revTPSS predicts that TiTa2Mn (P4/mmm, no. 123) has a density of states within about 0.2 eV of the Fermi energy of 0.980 states/eV per atom and a mean Fermi velocity ⟨v_F⟩ of 3.991 10⁵ m/s.
WC predicts that Sc3GeS2 (P-3m1, no. 164) has a density of states within about 0.2 eV of the Fermi energy of 0.401 states/eV per atom.
r2SCAN+SOC predicts that HfIn2Ga (I-4m2, no. 119) (fixed HfIn2Al cell) has a density of states within about 0.2 eV of the Fermi energy of 0.308 states/eV per atom and a mean Fermi velocity ⟨v_F⟩ of 7.364 10⁵ m/s.
DFT (r2SCAN) predicts that PdNiSi (P4/nmm, no. 129) (fixed PdNiGe cell) has a density of states within about 0.2 eV of the Fermi energy of 0.148 states/eV per atom, a direction-averaged Drude plasma frequency of 3.480 eV, an intraband plasma energy for polarisation parallel to the basal plane of 3.572 eV, an intraband plasma energy for polarisation parallel to the c axis of 3.287 eV, a mean ρ_0 × λ over crystal directions of 27.38 10⁻¹⁶ Ω m² and an in-plane ρλ product of 25.65 10⁻¹⁶ Ω m².
DFT (LDA) gives WTaSi2 (P-6m2, no. 187) a density of states within about 0.2 eV of the Fermi energy of 0.466 states/eV per atom and a mean Fermi velocity ⟨v_F⟩ of 4.797 10⁵ m/s.
optPBE-vdW predicts that RuCu (Amm2, no. 38) has a density of states within about 0.2 eV of the Fermi energy of 1.017 states/eV per atom.
DFT (r2SCAN) gives Sc2TiAlC (P4/mmm, no. 123) a density of states within about 0.2 eV of the Fermi energy of 0.459 states/eV per atom, a direction-averaged Drude plasma frequency of 2.987 eV, an intraband plasma energy for polarisation parallel to the basal plane of 2.927 eV, an intraband plasma energy for polarisation parallel to the c axis of 3.103 eV, a mean ρ_0 × λ over crystal directions of 19.74 10⁻¹⁶ Ω m² and an in-plane ρλ product of 20.71 10⁻¹⁶ Ω m².
AM05+SOC gives TaTiCrRu (P4mm) a density of states within about 0.2 eV of the Fermi energy of 0.766 states/eV per atom, a maximum local spin moment of 0.307 μ_B and a max. abs. orbital moment on a single atom of 0.007 μ_B.